Calculated properties

BaRhIrSi2 in I-4m2, #119; SG4 (remark: without LO-TO splitting); top zone-centre optical mode: 375 1/cm
TiMo2Pt in F-43m; DFT-LDA; atomic volume: 15.0 Å³ per atom
ZrPdSi2 in R-3m; PET-OMat-S (machine-learned potential) (remark: without LO-TO splitting); top zone-centre optical mode: 327 1/cm
MgAgInSn in P3m1; PET-MAD-S 1.6 (machine-learned potential); second-order elastic constant C44: 18.05 GPa; Voigt-Reuss-Hill Poisson ratio ν_VRH: 0.330; longitudinal wave velocity of the polycrystalline aggregate: 3.409 km s⁻¹; shear sound speed (polycrystalline): 1.717 km s⁻¹; Debye characteristic temperature from elastic data: 197.4 K
MnFeIn2 in Fm-3m, #225; HSE06 hybrid DFT; density of states N(E) averaged over approximately EF ± 0.2 eV: 0.343 states/eV per atom; spin polarization around the Fermi energy: -15.38 %; maximum local spin moment: 4.354 μ_B
ReAlB4 in P6/mmm; r2SCAN meta-GGA; formation enthalpy: 0.08 eV atom⁻¹
La2AlSi in Amm2, #38; WC (remark: doubtful: it includes the strain energy of another functional's geometry); formation enthalpy: -0.58 eV atom⁻¹
Ga3BiSe4Te2 in Cm, #8, at the lattice parameters of BiSb3Se4Te2; DFT-LDA (remark: doubtful: the gap is so narrow that the bands may be crossed or inverted); calculated electronic band gap: 0.02 eV
Ag2HgGeTe4 in I-4, #82, under biaxial strain of -0.75% in the (001) plane; DFT-LDA; calculated electronic band gap: 0.00 eV
InB4NP4 in R3m, #160; DFT (PBEsol); orientationally averaged effective hole mass (harmonic average): 0.418 mₑ
ordered Cd0.875Zn0.125Te in P3m1, #156; Stillinger-Weber (force field); atomic volume: 33.2 Å³ per atom
MgAl2O4 spinel, +1.6% [110] uniaxial strain; HSE06 hybrid DFT; calculated electronic band gap: 7.07 eV